First-principles data

Within DFT (PBE), a neutral H interstitial in A15 Nb3Ge [Pm-3n] (32-atom cell) is found to have a largest displacement magnitude among host-lattice atoms of 0.075 Å.
Neutral B at an interstitial site (Bᵢ) in half-Heusler YNiBi [F4̄3m] (24-atom cell) was studied in DFT (PBEsol), where its largest displacement magnitude among host-lattice atoms equals 0.100 Å.
Neutral Cu at an interstitial site (Cuᵢ) in GaAs [P3m1] (36-atom cell) was studied in DFT (PBE), where its largest displacement magnitude among host-lattice atoms equals 0.090 Å.
Within DFT (PBE), neutral O at an interstitial site (Oᵢ) in ordered HgS₀.₅Se₀.₅ [P3m1] (under -0.75% of biaxial strain in the (0001) plane, 36-atom cell) is found to have a largest displacement magnitude among host-lattice atoms of 0.744 Å.
Within DFT (r2SCAN), neutral H at an interstitial site (Hᵢ) in NiIn₂ [Fm3̄m] (24-atom cell) is found to have a largest displacement magnitude among host-lattice atoms of 0.092 Å.
Neutral O at an interstitial site (Oᵢ) in NaH [I4/mmm] (under +1% of biaxial strain in the (001) plane, 32-atom cell) was studied in DFT (PBE), where its largest displacement magnitude among host-lattice atoms equals 0.991 Å.
A neutral Ba interstitial (Baᵢ) in rock-salt BaS (32-atom cell) was studied in DFT (PBEsol), where its largest displacement magnitude among host-lattice atoms equals 0.454 Å.
Neutral C at an interstitial site (Cᵢ) in cubic Nb₃Sn (32-atom cell) was studied in DFT (PBE), where its largest displacement magnitude among host-lattice atoms equals 0.140 Å.
Within DFT-LDA, a neutral N interstitial in CuCr2Se4 [Fd-3m] (28-atom cell) is found to have a largest displacement magnitude among host-lattice atoms of 0.740 Å.
A neutral Al interstitial in purple plague (AuAl2) [Fm-3m] (24-atom cell) was studied in DFT (r2SCAN), where its largest displacement magnitude among host-lattice atoms equals 0.110 Å.
Within DFT (PBEsol), neutral O at an interstitial site (Oᵢ) in rock-salt ZrC [Fm3̄m] (32-atom cell) is found to have a largest displacement magnitude among host-lattice atoms of 0.144 Å.
Within DFT (PBEsol), a neutral O interstitial in TiO2 [P6222] (27-atom cell) is found to have a largest displacement magnitude among host-lattice atoms of 0.351 Å.